{"formula": "the reaction Ru(MeCp)2(g) + 12 (CH3)2NNH2(g) → Ru(s) + 12 CH3NCH2(g) + 12 HCN(g) + 19 H2(g)", "xc": "optB88-vdW//rev-vdW-DF2", "remark": "this method missed its lab check, putting depositions too far uphill", "ZPE-uncorrected reaction energy (electronic energies only) [eV]": 20.34, "reaction free energy ΔG(T = 200 °C, p_i = 1 bar for each gas) [eV]": -6.28, "reaction free energy ΔG(T = 300 °C, p_i = 1 bar for each gas) [eV]": -10.65, "reaction free energy ΔG(T = 400 °C, p_i = 1 bar for each gas) [eV]": -15.09}
{"formula": "the reaction CoCp(CO)2(g) + Si2H6(g) → CoSi2(s) + 5/2 C2H2(g) + 2 CO(g) + 3 H2(g)", "xc": "rev-vdW-DF2", "remark": "this method missed its lab check, putting depositions too far uphill", "ZPE-uncorrected reaction energy (electronic energies only) [eV]": 5.11, "reaction free energy ΔG(T = 200 °C, p_i = 1 bar for each gas) [eV]": 1.16, "reaction free energy ΔG(T = 300 °C, p_i = 1 bar for each gas) [eV]": 0.43, "reaction free energy ΔG(T = 400 °C, p_i = 1 bar for each gas) [eV]": -0.30}
{"formula": "reaction 40/13 Al3Ta(s) + TaCp(CO)4(g) → 4/3 Al2O3(s) + 1.641 Al4C3(s) + 53/13 TaC(s) + 5/2 H2(g)", "xc": "rev-vdW-DF2", "remark": "this method missed its lab check, putting depositions too far uphill", "ZPE-uncorrected reaction energy (electronic energies only) [eV]": -19.37, "reaction free energy ΔG(T = 200 °C, p_i = 1 bar for each gas) [eV]": -19.75, "reaction free energy ΔG(T = 300 °C, p_i = 1 bar for each gas) [eV]": -19.68, "reaction free energy ΔG(T = 400 °C, p_i = 1 bar for each gas) [eV]": -19.61}
{"formula": "gas-to-solid reaction forming one MoSi2(s) from MoCl5(g) and 13/2 SiH2Cl2(g), with 9/2 SiCl4(g) and 13/2 H2(g) as by-products", "xc": "rev-vdW-DF2", "remark": "this method missed its lab check, putting depositions too far uphill", "ZPE-uncorrected reaction energy (electronic energies only) [eV]": -5.01, "reaction free energy ΔG(T = 200 °C, p_i = 1 bar for each gas) [eV]": -6.18, "reaction free energy ΔG(T = 300 °C, p_i = 1 bar for each gas) [eV]": -6.37, "reaction free energy ΔG(T = 400 °C, p_i = 1 bar for each gas) [eV]": -6.57}